With DFT-PBEsol, we obtain for rutile-type TiO2 ((001) film, 50% of the mismatch with WO2 accommodated elastically, space group I-4) (remark: not checked against measurements) a lowest non-acoustic phonon frequency at the gamma point (24-atom cell, LO-TO splitting omitted) of 49 cm^-1 and a highest zone-centre optical phonon frequency in the 24-atom cell without LO-TO splitting of 765 cm^-1.
Calculations on a Ga atom (bonded to 4 O; 3.24 Å from the defect) at an O vacancy holding two H (charge 0; as two H on metals; the missing O was bonded to 3 Ga; nearest metals Ga at 1.8 Å, Ga at 1.8 Å, Ga at 2.5 Å, Ga at 3.1 Å and Ga at 3.5 Å) in amorphous Ga2O3 with DFT (r2SCAN) (remark: such values missed their lab check; a learned potential made the glass) yield a C_Q (e²qQ/h) of ⁷¹Ga of 24.5 MHz and an electric-field-gradient (EFG) asymmetry η of 0.67.
Calculations on the gas-phase reaction BiMe2I → BiMe2 + I with PBE0-D3(BJ) yield a reactant Bi-I distance to the leaving group of 2.818 Å, a Σ(Wiberg-Mayer bond orders) to the leaving ligand of 0.90, a reciprocal of the compliance constant of the bond that breaks of 131 N/m, a Bader charge of the leaving ligand in the reactant of -0.43 e and an electronic dissociation energy with fragments kept at their geometries in the reactant of 265 kJ mol⁻¹.
With DFT (r2SCAN), we obtain for an N dangling bond (backed by three Ga) with O in place of the N near the interface of SiO2 on the polar faces of GaN (distance from interface 2 1.1 Å, within GaN, (000-1) N-face in contact with SiO2) (remark: one site in one model; not checked against measurements) a passivation reaction energy (negative if exothermic) exchanging atoms with O2 molecules and N2 molecules (Fermi level at mid-gap of GaN) of -4.32 eV.
Calculations on CH3CH(CH2)NC(CH3)NCH(CH3)CH3* → CH3CH(CH)NC(CH3)NCH(CH3)CH3* + H* on Al/Co-terminated CoAl(110) with rev-vdW-DF2 (remark: not checked against measurements; the program warned about an electronic state) yield a reaction energy relative to isolated adsorbed species, without coadsorbate interactions of -0.18 eV.
Calculations on a lanthanum-on-hafnium substitution in monoclinic HfO2 (most stable geometry for each charge state) with DFT (r2SCAN) (remark: not checked against measurements) yield a min eig(P_ij), elastic dipole tensor, q = -1, E_F − E_VBM = 0 (positive for expansion) of 13.2 eV, an intermediate principal value of the force dipole tensor (elastic dipole, positive for dilation of the crystal) in the -1 charge state, E_F at the valence band top of 19.8 eV and a largest elastic dipole eigenvalue at charge -1, Fermi energy at the valence-band maximum (positive if the lattice expands) of 25.5 eV.
Calculations on AlHCl2 adsorbed on the Cu (111) facet with detailed balance with unit sticking on optB88-vdW//rev-vdW-DF2 (remark: the same calculation in rev-vdW-DF2 missed its lab check on binding energies) yield a log10 of the desorption rate constant in s⁻¹ at 200 °C of 2.0, a log10 of the desorption rate constant in s⁻¹ at 300 °C of 4.4 and a log10 of the desorption rate constant in s⁻¹ at 400 °C of 6.1.
With rev-vdW-DF2//r2SCAN+rVV10, we obtain for SF6 bound to hydroxylated α-Al2O3(0001), areal density of bridging OH 15.3/nm² (molecular adsorbate, areal density 0.73 nm⁻²) (remark: not checked against measurements) an adsorption energy, defined as E(adsorbate/surface) − E(surface) − E(free adsorbate) of -0.20 eV.
Calculations on a Zn atom (bonded to 5 O at 2.01 to 2.16 Å) (the higher in coupling of 2 such) in In-Ga-Zn oxide (amorphous, 1:3:6 metal atomic ratio) (no defects, quench #4) with DFT (r2SCAN) (remark: such values missed their lab check; a learned potential made the glass) yield a ⁶⁷Zn NMR quadrupolar coupling parameter C_Q of 16.7 MHz and an electric-field-gradient (EFG) asymmetry η of 0.83.
With rev-vdW-DF2, we obtain for the loss of one N atom from adsorbed NHN to the Rh(111) surface, leaving NH* and N* (remark: this method missed its lab check) an energy barrier for the surface reaction from the adsorbed initial state of 0.98 eV.
Calculations on Ta on Al's site in Al3Ta (I4/mmm) (the 4d Al site, D022 structure) with RPBE + defect scattering theory (remark: not checked against measurements; only the initial slope, as a whole at.% may add far less; may not be converged with the cell's size; spin-orbit coupling would change it) yield a direction-averaged residual resistivity per atomic percent in the dilute limit of 73.1 μΩ cm per at.%.
Calculations on the gas-phase dissociative ionization e⁻ + SnH2Ph → SnHPh⁺ + H + 2 e⁻ with B2GP-PLYP-D3(BJ)//ωB97X-D3(BJ) (remark: not checked against measurements) yield a thermochemical onset at 0 K of 9.61 eV.